DFT results

FeMn2 in I4/mmm, tetragonal, (001)-oriented surface / DFT-r2SCAN / E_surf: 1.80 J m⁻²
As6Rh7Y4 in Im-3m, cubic / the RPA on formation and cohesion (on r2SCAN's orbitals) / cohesive energy E_coh from ACFDT-RPA: 5.41 eV per atom
NaO4ScTi in Pmc21, orthorhombic / DFT-r2SCAN / net magnetization: 0.00 μB/atom
CaFe4O7Sr in Cc, monoclinic / r2SCAN+U / maximum local magnetic moment: 3.71 μB / spontaneous magnetization: 0.00 T / energy by which FM order is favored over the best competing order: -109 meV per magnetic atom
CuSb2Ti5 in I4/mcm, tetragonal / DFT-r2SCAN / heat of formation: -0.45 eV per atom
TlInSe2 (thallium indium selenide) in R-3m, rhombohedral, (0001)-oriented surface / r2SCAN+rVV10 (remark: may be polar) / E_surf: 0.62 J m⁻²
CsNa3P4O12·4H2O in Imm2, (010) surface / r2SCAN+rVV10 / VBM depth below vacuum: 7.50 eV
AsF5Sr in Pbcm, orthorhombic / DFT-r2SCAN / density ρ: 4.12 g/cm^3 / formation energy ΔE_cp relative to the most competing phases: 28 meV atom⁻¹ / cohesive energy of the solid: 4.38 eV per atom
Mn4O8Sr in P21/c, monoclinic / DFT-r2SCAN (remark: the magnetic order is undecided) / net magnetization: 0.23 μB/atom
Al2Nb3 in I4/mmm, tetragonal / DFT-r2SCAN / heat of formation: -0.22 eV per atom
Ag5Au4Li in Cmmm, orthorhombic / DFT-r2SCAN / compression modulus: 111 GPa
Al5Mn24 in I-43m, cubic / DFT-r2SCAN / net magnetization: 0.00 μB/atom
Ga2GeBi2 in C2/m / r2SCAN+rVV10 / mean atomic volume: 25.6 A^3/atom
cubic perovskite BaMoO3 in Pm-3m / r2SCAN+DMFT at 600 K, paramagnetic / instantaneous local moment (DFT+DMFT): 1.814 μB / long-lived local magnetic moment (DMFT): 0.63 μB / PM-state E_gap (DMFT): 0.0 eV
CaIn2Pt in Cmcm, orthorhombic, (010)-oriented surface / DFT-r2SCAN / E_surf: 0.82 J m⁻²
MgSeO3 (magnesium selenite) in Pnma, orthorhombic / diffusion Monte Carlo on cohesion (with LDA's fixed nodes) / DMC cohesive energy: 4.21 eV per atom
Na4P4O12·4H2O in P-1, triclinic, (001)-oriented surface / r2SCAN+rVV10 / E_surf: 0.42 J m⁻²
Ba2Bi2O5 in P21/c, monoclinic / G0W0 from HSE06 / lowest direct QP gap from one-shot GW starting from HSE06: 3.70 eV / E_g^dir − E_g (HSE06+G0W0): 0.11 eV
BiIrO4 in P21/c, monoclinic / DFT-r2SCAN / density ρ: 10.20 g/cm^3 / formation energy ΔE_cp relative to the most competing phases: 28 meV atom⁻¹ / cohesive energy of the solid: 4.48 eV per atom / Fermi-level density of states: 0.44 per eV per atom
Ba4Zn in I4/mmm, tetragonal / DFT-r2SCAN / net magnetization: 0.00 μB/atom
Ca3Cr2LaO12Ti2 in P1, triclinic / DFT-r2SCAN / mean atomic volume: 11.1 A^3/atom
CoSnY in Pnma, orthorhombic / DFT-r2SCAN / compression modulus: 78 GPa
Pd15Sn4Y in P4/mmm, tetragonal, element: Sn / r2SCAN, calibrated / ¹¹⁹Sn isomer shift: 1.73 mm/s
Co2Dy3Si3 in Cmcm, orthorhombic / DFT-r2SCAN / heat of formation: -0.74 eV per atom